Calculations on Cl migration by the interstitial mechanism in Ta2N (space group P-31m) (at rest Cl takes a site of N and pushes that atom out, at the highest saddle for diffusion within the (001) plane, Cl next to 6 Ta and 4 N) with DFT-r2SCAN yield a minimum Cl-Ta distance of 2.28 Å, a minimum Cl-N distance of 2.65 Å, a Cl offset from the nearest ideal Ta position of 1.74 Å and a chlorine hopping distance of 1.37 Å.